1. ilmenite silver antimonate: r2SCAN net spin moment 0.00 μB/atom
2. KNbAs$_{2}$O$_{8}$ in #15: r2SCAN+rVV10 net spin moment 0.00 μB/atom
3. ZnMg$_{2}$N$_{2}$ in #139: BEEF-vdW net spin moment 0.00 μB/atom
4. AuCuRb$_{2}$Cl$_{6}$ in #12: HSEsol net spin moment 0.00 μB/atom